- TmZrSb (thulium zirconium antimonide) in I4/mmm, No. 139, [110] axis strained uniaxially by +3.6%: DFT-PBEsol net magnetization 0.4 μ_B/atom